Computed values

Crystal & Symmetry & Method & Result \\
\hline
HfTiSb & No. 129 & PET-MAD-S 1.6 (machine-learned potential) & softest optical mode frequency at q = 0 (negative if unstable) 55.37 1/cm \\
Pd2CuAgSn8 & No. 139 & DFT-HSE06 & ΔEf -0.18 eV per atom \\